Relaxed structures from a DFT study of the aqueous equilibrium [Ce(H2O)8]³⁺ + P2O7⁴⁻ ⇌ [Ce(P2O7)(H2O)6]⁻ + 2 H2O; ligand, in any protonation state: pyrophosphate

They can include metastable forms and fragments. Learned potentials proposed many of the starting structures.

A dissolved species (1 Ce, 12 H, 13 O and 2 P atoms, charge -1, doublet), relaxed in B3LYP-D4 in a continuum of water:
28
pbc="F F F"
Ce -0.473 -0.302 -0.322
O 0.623 1.848 -0.591
P 1.907 2.389 0.012
O 2.352 3.753 -0.381
O 3.086 1.358 -0.322
O 1.778 2.353 1.61
P 0.898 1.333 2.599
O 0.715 0.055 1.769
O 1.759 1.169 3.82
O -0.428 2.047 2.823
O 2.043 -1.153 -0.681
O -2.344 -0.576 -1.739
O -2.091 1.21 0.976
O -1.556 -1.907 1.457
O -0.031 -0.243 -3.015
O -0.873 -2.805 -1.395
H -1.009 -0.365 -3.014
H 2.349 -1.776 -0.001
H -2.46 -2.203 1.264
H -3.244 -0.241 -1.631
H -1.139 -3.453 -0.725
H -2.4 1.963 0.45
H 0.33 -1.069 -3.374
H 2.773 0.424 -0.433
H -1.704 -2.354 -1.67
H -1.52 1.603 1.711
H -1.606 -1.495 2.334
H 2.266 -1.564 -1.531

A dissolved species (1 Ce, 10 H, 12 O and 2 P atoms, charge -1, doublet), relaxed in B3LYP-D4 in a continuum of water:
25
pbc="F F F"
Ce 0.05 0.301 0.431
O 1.907 -1.4 0.002
P 1.13 -2.276 -0.98
O -0.361 -1.922 -0.792
O 1.493 -3.722 -1.053
O 1.473 -1.651 -2.494
P 0.749 -0.309 -3.033
O 0.76 0.697 -1.898
O -0.769 -0.803 -3.256
O 1.329 0.085 -4.34
O -0.734 2.167 1.742
O 1.785 2.27 0.922
O 1.063 -0.369 2.735
O -2.092 0.952 -0.916
O -2.06 -0.151 2.02
H -1.035 -1.312 -2.452
H -1.283 2.84 1.313
H 0.989 2.575 1.433
H 2.455 2.044 1.585
H 1.16 -1.323 2.885
H 0.612 -0.029 3.524
H -2.917 0.556 -0.593
H -2.013 0.661 -1.84
H -1.844 -0.669 2.81
H -1.848 0.789 2.248

A dissolved species (1 Ce, 10 H, 12 O and 2 P atoms, charge -1, doublet), relaxed in B3LYP-D4 in a continuum of water:
25
pbc="F F F"
Ce 0.057 0.313 0.426
O 1.865 -1.434 -0.018
P 1.058 -2.292 -0.991
O -0.421 -1.901 -0.792
O 1.384 -3.746 -1.064
O 1.404 -1.678 -2.509
P 0.708 -0.321 -3.046
O 0.751 0.688 -1.915
O -0.823 -0.779 -3.258
O 1.288 0.056 -4.358
O -0.692 2.155 1.778
O 1.813 2.27 0.893
O 1.128 -0.342 2.713
O -2.095 0.99 -0.895
O -2.012 -0.18 2.048
H -1.097 -1.278 -2.45
H -1.253 2.836 1.379
H 1.039 2.575 1.433
H 2.503 2.031 1.532
H 1.238 -1.296 2.858
H 0.681 -0.012 3.508
H -2.923 0.604 -0.57
H -2.026 0.709 -1.822
H -1.77 -0.722 2.815
H -1.804 0.753 2.303

A dissolved species (1 Ce, 10 H, 12 O and 2 P atoms, charge -1, doublet), relaxed in B3LYP-D4 in a continuum of water:
25
pbc="F F F"
Ce 0.022 0.269 0.497
O 2.083 -1.041 -0.136
P 1.431 -2.027 -1.108
O -0.083 -1.985 -0.817
O 2.073 -3.363 -1.268
O 1.539 -1.293 -2.609
P 0.535 -0.098 -3.027
O 0.46 0.858 -1.849
O -0.879 -0.863 -3.143
O 0.913 0.441 -4.355
O -0.586 2.338 1.591
O 1.987 1.911 1.209
O 0.717 -1.075 2.612
O -2.294 0.458 -0.691
O -1.986 0.266 2.385
H -0.952 -1.456 -2.351
H -1.003 3.03 1.058
H 1.207 2.411 1.566
H 2.506 1.632 1.979
H 0.433 -0.722 3.47
H 1.671 -1.228 2.696
H -2.996 -0.123 -0.358
H -2.201 0.235 -1.633
H -1.721 1.221 2.279
H -2.875 0.201 2.004

A dissolved species (1 Ce, 6 H, 10 O and 2 P atoms, charge -1, doublet), relaxed in B3LYP-D4 in a continuum of water:
19
pbc="F F F"
Ce -1.109 0.083 0.451
O 0.599 1.678 0.458
P 2.125 1.413 0.526
O 2.939 2.619 0.897
O 2.566 0.664 -0.723
O 2.293 0.37 1.804
P 1.195 -0.77 2.238
O 0.745 -1.417 0.908
O 1.88 -1.655 3.229
O -0.054 -0.011 2.723
O -2.147 -2.016 -0.643
O -2.613 1.587 -1.076
O 0.204 -0.092 -1.763
H -2.612 -1.878 -1.484
H -1.536 -2.754 -0.807
H -3.554 1.355 -1.144
H -2.307 1.681 -1.993
H 1.141 0.136 -1.486
H 0.244 -0.994 -2.116

A dissolved species (1 Ce, 10 H, 12 O and 2 P atoms, charge -1, doublet), relaxed in B3LYP-D4 in a continuum of water:
25
pbc="F F F"
Ce 0.87 0.044 0.776
O 0.185 -0.504 -1.504
P -1.158 -0.256 -2.197
O -1.307 -0.898 -3.543
O -1.563 1.219 -2.104
O -2.273 -1.038 -1.222
P -2.776 -0.471 0.202
O -1.556 -0.223 1.065
O -3.83 -1.368 0.746
O -3.428 0.939 -0.203
O 0.388 -2.411 1.627
O 1.131 1.086 2.719
O 2.807 1.343 -0.461
O 3.071 -1.388 0.779
O -0.034 2.301 -0.183
H -2.862 1.34 -0.92
H -0.58 -2.485 1.628
H 0.694 -3.109 1.027
H 1.112 1.651 3.5
H 2.412 2.119 -0.891
H 3.225 0.843 -1.18
H 2.973 -2.351 0.706
H 3.742 -1.15 0.121
H -0.63 2.006 -0.93
H -0.613 2.761 0.443

A dissolved species (1 Ce, 8 H, 11 O and 2 P atoms, charge -1, doublet), relaxed in B3LYP-D4 in a continuum of water:
22
pbc="F F F"
Ce 0.047 0.506 1.126
O 1.571 -0.976 0.016
P 1.3 -1.949 -1.141
O 0.594 -1.239 -2.301
O 2.451 -2.834 -1.503
O 0.129 -2.981 -0.536
P -1.412 -2.56 -0.312
O -1.429 -1.33 0.579
O -2.193 -3.739 0.139
O -1.87 -2.14 -1.79
O 0.501 0.422 3.284
O -0.274 1.13 -1.414
O 1.845 2.357 0.79
O -1.639 2.489 1.165
H 0.752 0.365 4.212
H -1.519 3.182 1.833
H 1.832 3.083 1.435
H 0.283 1.855 -1.732
H 1.832 2.79 -0.079
H -1.098 -1.694 -2.238
H 0.071 0.305 -1.859
H -1.774 2.959 0.327

A dissolved species (1 Ce, 10 H, 12 O and 2 P atoms, charge -1, doublet), relaxed in B3LYP-D4 in a continuum of water:
25
pbc="F F F"
Ce 0.828 -0.553 0.247
O -2.621 0.937 -0.07
P -2.719 -0.593 -0.124
O -1.5 -1.233 0.55
O -4.041 -1.191 0.238
O -2.521 -0.93 -1.754
P -1.282 -0.405 -2.64
O -0.006 -0.945 -2.018
O -1.326 1.185 -2.377
O -1.524 -0.703 -4.074
O -0.398 1.509 1.332
O 2.594 -1.995 0.484
O 3.074 0.563 1.313
O 1.383 1.541 -1.228
O 0.686 -1.094 2.828
H -1.796 1.359 -1.506
H -0.042 2.368 1.063
H -1.275 1.425 0.863
H 2.939 -2.453 -0.297
H 3.035 0.693 2.274
H 3.384 -0.361 1.189
H 1.537 2.369 -0.749
H 0.563 1.685 -1.741
H -0.21 -1.329 3.117
H 1.238 -1.851 3.081

A dissolved species (1 Ce, 8 H, 11 O and 2 P atoms, charge -1, doublet), relaxed in B3LYP-D4 in a continuum of water:
22
pbc="F F F"
Ce 0.811 0.161 -0.503
O -0.225 1.277 1.59
P 0.208 0.155 2.553
O 1.288 -0.643 1.814
O 0.481 0.52 3.974
O -1.127 -0.848 2.595
P -2.103 -1.018 1.314
O -1.226 -1.197 0.093
O -2.814 0.424 1.226
O -3.133 -2.044 1.614
O 2.184 1.821 -1.025
O 0.329 -1.031 -2.784
O 2.627 -1.691 -0.763
O -1.104 1.655 -1.478
H -2.102 1.107 1.256
H 2.652 2.653 -1.156
H -0.538 -1.467 -2.806
H 0.337 -0.451 -3.563
H 3.16 -1.652 -1.573
H 3.27 -1.697 -0.036
H -1.954 1.375 -1.1
H -1.023 2.592 -1.24

A dissolved species (1 Ce, 6 H, 10 O and 2 P atoms, charge -1, doublet), relaxed in B3LYP-D4 in a continuum of water:
19
pbc="F F F"
Ce 1.194 0.204 -0.377
O -0.467 1.405 1.145
P -0.092 0.602 2.406
O 1.249 -0.071 2.082
O -0.216 1.276 3.73
O -1.211 -0.633 2.419
P -1.807 -1.26 1.048
O -0.644 -1.468 0.102
O -2.719 -0.058 0.486
O -2.684 -2.412 1.376
O 2.699 1.769 -0.747
O 2.088 -1.682 -1.892
O -0.615 1.136 -1.961
H -2.174 0.763 0.491
H 3.306 2.517 -0.776
H 1.476 -2.392 -2.143
H 2.583 -1.467 -2.699
H -0.476 1.013 -2.913
H -1.491 0.758 -1.777

A dissolved species (1 Ce, 10 H, 12 O and 2 P atoms, charge -1, doublet), relaxed in B3LYP-D4 in a continuum of water:
25
pbc="F F F"
Ce 0.813 -0.546 0.299
O -2.681 0.851 0.039
P -2.728 -0.68 -0.039
O -1.48 -1.288 0.614
O -4.024 -1.332 0.323
O -2.532 -0.983 -1.676
P -1.319 -0.403 -2.564
O -0.021 -0.916 -1.965
O -1.407 1.179 -2.267
O -1.566 -0.678 -4.001
O -0.468 1.477 1.443
O 2.553 -2.031 0.491
O 3.143 0.5 1.265
O 1.297 1.597 -1.12
O 0.786 -1.045 2.901
H -1.879 1.322 -1.392
H -0.142 2.354 1.192
H -1.342 1.373 0.975
H 2.858 -2.488 -0.307
H 3.421 -0.415 1.027
H 3.604 1.081 0.641
H 1.418 2.415 -0.612
H 0.471 1.727 -1.627
H -0.102 -1.252 3.233
H 1.325 -1.819 3.128

A dissolved species (1 Ce, 12 H, 13 O and 2 P atoms, charge -1, doublet), relaxed in B3LYP-D4 in a continuum of water:
28
pbc="F F F"
Ce 0.02 0.511 0.068
O -0.037 -0.657 -1.998
P 0.683 -1.946 -2.45
O 2.186 -1.831 -2.212
O 0.289 -2.404 -3.83
O 0.156 -3.127 -1.434
P -0.52 -3.022 0.058
O 0.115 -1.773 0.709
O -2.015 -2.809 -0.165
O -0.157 -4.309 0.749
O 1.453 0.522 2.299
O 2.488 0.208 -0.602
O 1.139 2.914 0.357
O -1.033 2.275 -1.583
O -2.446 -0.235 -0.107
O -1.393 1.838 1.853
H 0.993 0.942 3.042
H 1.623 -0.387 2.593
H 2.478 -0.599 -1.212
H 3.073 -0.02 0.136
H 0.518 3.636 0.542
H 1.764 2.926 1.1
H -1.479 3.036 -1.179
H -1.7 1.875 -2.165
H -2.983 -0.019 0.67
H -2.377 -1.245 -0.124
H -0.871 2.391 2.455
H -1.969 1.31 2.429

A dissolved species (1 Ce, 10 H, 12 O and 2 P atoms, charge -1, doublet), relaxed in B3LYP-D4 in a continuum of water:
25
pbc="F F F"
Ce -0.431 -0.016 -0.563
O 0.997 1.482 0.559
P 2.426 1.273 1.115
O 3.335 0.69 0.037
O 2.973 2.479 1.831
O 2.277 0.114 2.268
P 1.199 -1.12 2.399
O 0.041 -0.578 3.235
O 1.962 -2.253 3.03
O 0.734 -1.413 0.955
O -1.717 2.151 -1.174
O -1.922 -2.14 -0.567
O 1.803 -0.36 -1.804
O -1.745 0.386 1.601
O -0.957 -0.492 -3.102
H -1.977 2.729 -0.439
H -2.516 2.05 -1.716
H -2.788 -2.109 -1.005
H -2.084 -2.548 0.298
H 2.477 0.036 -1.162
H 1.9 0.13 -2.634
H -1.124 0.017 2.313
H -2.562 -0.132 1.662
H -0.425 -0.002 -3.748
H -1.877 -0.373 -3.387

A dissolved species (1 Ce, 12 H, 13 O and 2 P atoms, charge -1, doublet), relaxed in B3LYP-D4 in a continuum of water:
28
pbc="F F F"
Ce -0.363 -0.026 -0.43
O 1.162 1.224 0.985
P 2.56 0.842 1.516
O 3.465 0.39 0.372
O 3.162 1.876 2.431
O 2.324 -0.484 2.457
P 1.121 -1.602 2.408
O -0.006 -1.053 3.281
O 1.744 -2.878 2.907
O 0.683 -1.665 0.927
O -2.763 0.834 -1.139
O -1.978 -2.09 -0.459
O 1.919 -0.248 -1.628
O -0.25 2.604 -0.859
O -1.641 0.31 1.772
O -0.689 -0.598 -2.976
H -3.187 0.338 -1.857
H -2.731 1.752 -1.453
H -2.911 -1.901 -0.645
H -1.978 -2.559 0.391
H 2.591 -0.001 -0.913
H 2.061 0.374 -2.357
H 0.502 2.652 -0.235
H 0.109 2.865 -1.722
H -1.074 -0.208 2.433
H -2.514 -0.11 1.779
H 0.084 -0.521 -3.557
H -1.4 -0.117 -3.429

A dissolved species (1 Ce, 10 H, 12 O and 2 P atoms, charge -1, doublet), relaxed in B3LYP-D4 in a continuum of water:
25
pbc="F F F"
Ce -0.429 -0.029 -0.445
O 0.99 1.393 0.801
P 2.429 1.095 1.283
O 3.333 0.819 0.089
O 2.957 2.083 2.287
O 2.285 -0.328 2.121
P 1.248 -1.542 1.751
O -0.16 -1.055 2.127
O 1.75 -2.751 2.479
O 1.263 -1.622 0.207
O -1.414 2.059 -1.644
O -1.955 -2.054 0.275
O 1.646 0.429 -1.954
O -1.982 0.922 1.443
O -0.962 -1.203 -2.704
H -1.207 2.906 -1.22
H -2.375 2.074 -1.785
H -2.897 -1.847 0.382
H -1.572 -2.017 1.179
H 1.586 1.244 -2.475
H 2.361 0.597 -1.268
H -1.559 0.346 2.112
H -2.905 0.627 1.396
H -0.536 -0.832 -3.493
H -1.895 -1.313 -2.945

A dissolved species with 12 outer waters (1 Ce, 36 H, 25 O and 2 P atoms, charge -1, doublet), relaxed in B3LYP-D4 in a continuum of water:
64
pbc="F F F"
Ce -0.055 1.663 0
O 0.117 0.68 -2.145
P 0.82 -0.586 -2.653
O 2.283 -0.626 -2.263
O 0.54 -0.853 -4.119
O 0.092 -1.842 -1.873
P -0.523 -1.939 -0.38
O 0.008 -0.724 0.394
O -2.04 -1.866 -0.53
O -0.028 -3.252 0.198
O 0.971 1.869 2.499
O 2.439 1.018 -0.15
O 1.371 3.898 0.054
O -1.14 3.406 -1.623
O -2.492 0.798 -0.464
O -1.851 2.677 1.632
H 0.405 2.467 3.011
H 0.87 0.997 2.93
H 2.482 0.398 -0.931
H 2.685 0.463 0.624
H 0.864 4.669 0.351
H 2.121 3.804 0.698
H -0.381 3.756 -2.151
H -1.529 4.179 -1.186
H -3.116 1.014 0.244
H -2.446 -0.194 -0.491
H -1.563 3.445 2.148
H -1.987 1.947 2.289
O 2.71 -3.252 0.637
H 1.737 -3.267 0.477
H 2.868 -2.396 1.084
O 1.279 4.085 -2.711
H 1.553 4.095 -1.767
H 1.456 4.98 -3.037
O -0.832 -3.354 2.903
H -1.702 -2.93 2.725
H -0.452 -3.422 1.998
O -2.111 0.458 3.208
H -2.404 0.573 4.124
H -1.211 0.057 3.267
O 0.384 -0.822 2.995
H 0.223 -0.825 2.008
H 0.086 -1.721 3.258
O -1.331 0.799 -5.213
H -0.66 0.195 -4.805
H -1.612 1.368 -4.481
O -3.055 -1.894 -3.067
H -2.698 -1.906 -2.145
H -3.996 -2.094 -2.966
O 3.25 3.322 1.93
H 3.408 3.997 2.608
H 2.569 2.725 2.314
O -3.138 -1.935 2.037
H -2.881 -1.068 2.414
H -2.811 -1.909 1.107
O 3.007 -0.738 1.963
H 2.199 -0.8 2.52
H 3.742 -0.602 2.58
O -1.661 -5.437 0.074
H -1.078 -4.639 0.099
H -2.164 -5.39 0.9
O 2.054 -2.7 -5.392
H 1.51 -2.023 -4.912
H 2.849 -2.797 -4.848

A dissolved species with 12 outer waters (1 Ce, 36 H, 25 O and 2 P atoms, charge -1, doublet), relaxed in B3LYP-D4 in a continuum of water:
64
pbc="F F F"
Ce 0.265 1.218 -0.063
O 0.367 -0.001 -2.195
P 1.02 -1.342 -2.572
O 2.49 -1.365 -2.189
O 0.731 -1.766 -3.995
O 0.286 -2.473 -1.641
P -0.64 -2.28 -0.317
O -0.005 -1.121 0.478
O -2.043 -1.919 -0.783
O -0.553 -3.603 0.417
O 1.261 1.134 2.351
O 2.722 0.613 -0.362
O 1.469 3.528 0.527
O -0.063 3.032 -1.882
O -2.187 0.76 -0.784
O -1.398 2.558 1.517
H 0.818 1.697 3.023
H 1.373 0.258 2.756
H 2.74 -0.097 -1.058
H 3.154 0.202 0.423
H 0.767 4.207 0.437
H 1.735 3.553 1.459
H -0.546 3.777 -1.469
H -0.609 2.68 -2.619
H -2.812 0.934 -0.05
H -2.202 -0.231 -0.881
H -1.031 2.736 2.412
H -2.237 2.06 1.658
O -3.446 -1.677 1.622
H -2.79 -2.098 2.223
H -3.039 -1.787 0.728
O -0.985 4.802 0.026
H -1.477 5.613 0.218
H -1.35 4.099 0.615
O -1.134 1.449 -3.865
H -2.066 1.192 -3.818
H -0.654 0.806 -3.276
O -0.144 2.892 3.959
H 0.266 3.741 4.19
H -0.591 2.592 4.766
O -3.626 1.001 1.621
H -3.594 0.009 1.721
H -4.557 1.258 1.689
O 3.832 -0.857 1.684
H 4.456 -0.553 2.36
H 3.02 -1.158 2.164
O 0.43 0.206 -5.907
H 0.621 -0.526 -5.275
H -0.176 0.77 -5.385
O -1.928 -2.104 -4.543
H -0.965 -1.984 -4.345
H -2.053 -1.661 -5.395
O 1.432 -1.785 2.647
H 1.678 -2.717 2.45
H 0.881 -1.548 1.854
O 1.911 -4.258 1.409
H 1.02 -4.088 1.016
H 2.536 -3.841 0.77
O -1.4 -3.104 2.979
H -0.664 -2.554 3.295
H -1.097 -3.378 2.076
O 3.677 -2.896 -0.272
H 3.898 -2.209 0.39
H 3.206 -2.397 -0.986

A dissolved species with 12 outer waters (1 Ce, 38 H, 26 O and 2 P atoms, charge -1, doublet), relaxed in B3LYP-D4 in a continuum of water:
67
pbc="F F F"
Ce -1.194 0.673 0.43
O 1.095 0.132 -0.162
P 1.763 -1.237 -0.393
O 1.041 -2.002 -1.507
O 3.258 -1.141 -0.578
O 1.554 -2.079 0.976
P 0.239 -2.271 1.945
O -0.905 -1.509 1.27
O 0.633 -1.65 3.272
O -0.006 -3.768 1.969
O -2.689 2.253 1.989
O -2.546 2.04 -1.371
O -0.015 3.03 0.208
O -1.292 -0.745 -1.786
O 1.287 2.123 -1.996
O -3.602 -0.413 0.25
O -0.132 0.942 2.796
H -2.14 2.372 2.781
H -3.474 1.723 2.289
H -2.031 2.032 -2.203
H -2.584 2.971 -1.068
H 0.423 2.949 -0.674
H -0.725 3.704 0.132
H -0.443 -1.268 -1.746
H -2.003 -1.417 -1.693
H 0.636 1.903 -2.693
H 1.303 1.326 -1.407
H -4.077 0.069 -0.446
H -3.483 -1.328 -0.103
H 0.228 0.061 3.07
H 0.632 1.563 2.744
O -0.626 -4.118 -0.738
H -0.436 -4.139 0.23
H -0.011 -3.424 -1.073
O 3.896 2.92 -2.038
H 3.899 3.846 -1.755
H 2.94 2.68 -2.115
O 1.793 2.836 2.257
H 1.803 3.615 2.833
H 1.196 3.071 1.508
O -2.452 4.327 0.206
H -2.859 5.192 0.357
H -2.716 3.749 0.959
O -2.983 -2.792 -0.984
H -2.165 -3.35 -0.866
H -3.583 -3.302 -1.548
O 1.37 -0.884 -4.018
H 1.237 -1.314 -3.139
H 0.797 -0.098 -3.987
O 2.003 -5.329 2.864
H 1.597 -6.05 3.367
H 1.238 -4.792 2.52
O 4.548 1.195 0.131
H 4.066 0.365 -0.094
H 4.347 1.805 -0.611
O -4.654 0.512 2.621
H -4.424 0.019 1.8
H -5.576 0.788 2.505
O 4.036 -0.468 -3.165
H 3.824 -0.707 -2.233
H 3.159 -0.526 -3.602
O -0.876 1.241 -3.536
H -1.251 1.162 -4.426
H -1.123 0.415 -3.047
O 2.694 -3.067 4.454
H 1.978 -2.5 4.079
H 2.562 -3.918 3.985

A dissolved species with 12 outer waters (1 Ce, 38 H, 26 O and 2 P atoms, charge -1, doublet), relaxed in B3LYP-D4 in a continuum of water:
67
pbc="F F F"
Ce -0.797 0.875 0.74
O 1.455 0.342 0.014
P 2.02 -0.874 -0.732
O 1.369 -1.031 -2.104
O 3.537 -0.88 -0.763
O 1.589 -2.19 0.114
P 0.628 -2.349 1.432
O -0.576 -1.435 1.187
O 1.462 -1.856 2.616
O 0.269 -3.812 1.479
O -2.187 1.716 2.835
O -2.397 2.693 -0.344
O 0.349 3.158 1.235
O -0.873 0.542 -1.796
O 2.135 2.865 -0.816
O -3.132 -0.276 0.301
O 0.578 0.666 2.998
H -1.601 1.534 3.588
H -2.977 1.124 2.951
H -2.018 3.075 -1.149
H -2.429 3.428 0.313
H 0.959 3.322 0.476
H -0.302 3.88 1.265
H -0.116 -0.041 -2.045
H -1.676 0.162 -2.224
H 1.709 2.973 -1.699
H 1.933 1.932 -0.561
H -3.651 0.257 -0.321
H -2.981 -1.15 -0.16
H 0.995 -0.235 2.934
H 1.315 1.295 3.008
O -3.102 -0.581 -3.003
H -3.891 -0.019 -2.972
H -3.299 -1.322 -2.4
O -2.214 4.3 1.852
H -2.855 4.941 2.19
H -2.328 3.481 2.388
O 4.439 1.487 -1.91
H 4.213 0.642 -1.453
H 3.806 2.125 -1.522
O -2.766 -2.612 -0.971
H -2.716 -3.274 -0.238
H -1.901 -2.714 -1.442
O -4.188 -0.084 2.817
H -3.935 -0.267 1.88
H -5.096 0.254 2.777
O 4.685 -1.938 -3.014
H 4.268 -1.58 -2.192
H 4.275 -1.423 -3.725
O 0.493 -2.296 5.129
H 0.17 -1.426 5.405
H 0.838 -2.15 4.213
O -0.441 -3.018 -2.362
H -0.032 -3.814 -1.994
H 0.246 -2.309 -2.258
O 2.545 0.707 -3.891
H 2.092 0.043 -3.316
H 3.301 0.999 -3.334
O -2.318 -4.426 1.052
H -2.789 -4.225 1.875
H -1.366 -4.199 1.239
O 4.105 -1.21 2.021
H 3.185 -1.455 2.276
H 4.044 -1.081 1.051
O 1.03 2.935 -3.367
H 1.547 2.138 -3.653
H 1.362 3.66 -3.919
